With HSE06@PBE, we obtain for Cd3ZnS4 in No. 215 a calculated max. energy gap near EF of 2.206 eV and a calculated highest occupied to lowest unoccupied eigenvalue gap of 2.206 eV.
With GGA-PBE, we obtain for Fe4Ni in No. 12 a net magnetic moment μ of 2.10 μ_B/atom. When Fe0.8Ni0.2 (alloy) is measured, the saturation moment per atom is 2.22 μB.
Calculations on the (010) face of Ni2AlAs in No. 26 (16.7 Å film) with GGA-PBEsol yield a surface energy per unit area of 1.31 J/m^2.
Calculations on the (010) face of LiAgCo2O4 in No. 12 (4.3 Å film) with GGA-PBE yield an E_vac − EF of 4.34 eV.
Calculations on wurtzite InN with RPBE (remark: doubtful: so small a gap may close between the k-points) yield a calculated Eg of 0.03 eV. Measurements on it find a band gap of 0.7 eV (approximate).
With PET-OMAD-S (machine-learned potential), we obtain for the (010) face of InGa2Al2As5 in No. 44 (6.1 Å film) a surface energy per unit area of 0.69 J/m^2.
Calculations on Sc_Y⁰ (site 2 of 2) in Y2Sc2InN5 in No. 160 (30-atom cell) with GGA-PBEsol yield an avg. 1NN radial relaxation around the defect (+ outward, − inward) of -0.070 angstrom and a greatest distance moved by any host atom of 0.081 angstrom.
Calculations on Br_Se in a sheet of HfSe2 (7.14% Br) with GGA-PBEsol yield a geometric thickness (center to center of the outermost atoms) of 3.209 angstrom, a ⟨d⟩ from the doped site to its 3 NNs of 2.804 angstrom and a relative change in area per atom of -0.935 %.
With DFT-LDA, we obtain for the (0001) face of Ni2In3 in No. 164 (10.6 Å film) (remark: doubtful: it includes the strain energy of another functional's geometry) a surface energy per unit area of 1.31 J/m^2.
With SCAN, we obtain for ScIn3N4 in P-43m a mixing energy relative to ScN and InN in the F-43m structure of 6.397 meV atom⁻¹.
With GGA-PBEsol, we obtain for InGaAs2 in No. 156 a unit cell dimension a of 4.146 angstrom and a lattice parameter c of 6.850 angstrom.
With WC, we obtain for the (110) face of L21 Co2FeAl (8.0 Å film) (remark: doubtful: it includes the strain energy of another functional's geometry) a surface energy per unit area of 2.78 J/m^2.
Calculations on V_Cl⁰ in high-pressure rhombohedral KO3Cl (45-atom cell, from the pure elements) with vdW-DF (remark: doubtful: it includes the strain energy of another functional's geometry) yield a ΔEf of 0.56 eV.
Calculations on an ultrathin sheet of Zr2TiSe6 in No. 12 (2 layers) with r2SCAN+D3(BJ) yield a calculated Eg of 0.33 eV.
Calculations on MgSnO3 in C2/m with GGA-PBE yield a highest Γ-point phonon frequency of the simulation cell of 657.6 cm⁻¹.
Calculations on the (10-10) face of ZrTa2C3 in No. 164 (8.3 Å film) with GGA-PBEsol yield a surface energy per unit area of 3.96 J/m^2.